trigonal potassium manganese bismuth chloride KMnBiCl₆ in #149, in the ferromagnetic phase
functional: HSEsol
computed band gap: 4.57 eV

tetragonal C₅CuN₆OOs in #107
functional: r2SCAN meta-GGA
remark: doubtful: two programs disagree under PBEsol
computed band gap: 1.87 eV

wolframite-type scandium tantalate
functional: DFT (PBEsol)
computed band gap: 4.07 eV

Cs2MoBr5I in I4mm
functional: DFT-LDA
computed band gap: 0.00 eV

trigonal indium gallium antimonide In₅GaSb₆ in #156, under 4 GPa pressure
functional: DFT-LDA
computed band gap: 0.00 eV

Sb4As2SeS2 in P1, Cm order
functional: HSEsol
computed band gap: 0.00 eV

orthorhombic Al₄SSe₄Te in #25, -3% equibiaxial strain in (100)
functional: HSE06 hybrid DFT
computed band gap: 3.16 eV

rhombohedral BGa₂N₄Sc in #160
functional: HSE06 hybrid DFT
computed band gap: 3.42 eV

rock-salt cobalt(II) oxide in #225
functional: DFT-LDA
remark: not the ground state
computed band gap: 0.00 eV

tetragonal cobalt gold nickel silicide CoAu₂Ni₃Si₆ in #99
functional: HSE06 hybrid DFT
computed band gap: 0.00 eV

monoclinic copper tin oxide CuSnO₂ in #12, -4.5% (010) biaxial strain, out-of-plane dimension fixed
functional: HSE06+D3(BJ)
computed band gap: 1.75 eV

monoclinic tungsten molybdenum tantalum oxide WMo₂TaO₈ in #10, +1.12% [100]/[001] shear strain
functional: HSE06 hybrid DFT
computed band gap: 0.00 eV

ScCr2Ge2 in I4/mmm
functional: HSEsol
computed band gap: 0.00 eV

orthorhombic Mo-Co-Ni compound Mo₃Co₃Ni₂ in #25, lattice fixed to that of Mo₃Co₃Pt₂
functional: HSE06 hybrid DFT
computed band gap: 0.00 eV

ScBiH2ClI3 in P3m1, on the lattice of YScH2ClI3
functional: HSE06+D3
computed band gap: 1.04 eV

orthorhombic magnesium gallate in #62, +3.38% [100]/[010] shear strain
functional: HSE06 hybrid DFT
computed band gap: 4.82 eV